r²SCAN+D4 predicts that C12H12S4 (P21/c) (at 4 GPa) has an effective mass of electrons of 5.63 m0. DFT-r2SCAN predicts that KAg2AsCl6 (R-3) has an effective mass of electrons of 1.17 m0. DFT-PBEsol gives AgP3O8 (C2/m) an effective mass of electrons of 0.56 m0. DFT-PBEsol predicts that SrTiN2O8 (C2/c) (remark: doubtful) has an effective mass of electrons of 3.12 m0. DFT-HSE06 gives CsClF2 (R-3m) (remark: doubtful: it relaxed to a cell whose proportions differ from the given one's by over 8%) an effective mass of electrons of 1.12 m0. DFT (LDA) gives ordered Al0.5Ga0.5Te (Cm) (under biaxial strain of +3% in the (001) plane, other dimensions fixed) an effective mass of electrons of 0.10 m0. r²SCAN+D3(BJ) predicts that HfZr2S5Te (P1) (-1% biaxial strain in the (001) plane) (remark: doubtful) has an effective mass of electrons of 0.57 m0. HSE06+D3 gives C2Cl16Si6 (P-1) (at 4.5 GPa) an effective mass of electrons of 0.97 m0. TASK gives C10H10Ru (Pnma) (+1.5% shear strain between [100] and [001]) an effective mass of electrons of 2.05 m0. rVV10 gives C14H6Mn2O6 (P-1) (at p = 6 GPa) (remark: doubtful) an effective mass of electrons of 4.21 m0. rVV10 gives Cl (Pbca) (at 2 GPa) (remark: doubtful: it relaxed to a cell whose proportions differ from the given one's by over 8%) an effective mass of electrons of 1.03 m0. DFT-HSE06 predicts that GaLuO3 (P2/m) has an effective mass of electrons of 0.44 m0. DFT-r2SCAN predicts that ordered Cd0.6Zn0.4Se0.8Te0.2 (Imm2) has an effective mass of electrons of 0.10 m0. LAK predicts that LuTaO4 (Cmc2_1) has an effective mass of electrons of 1.68 m0. DFT-r2SCAN gives MgLi2SiTe4 (I-42m) an effective mass of electrons of 0.39 m0. DFT-r2SCAN gives ordered Cd0.6Mg0.4Se0.6Te0.2S0.2 (Cm) an effective mass of electrons of 0.16 m0.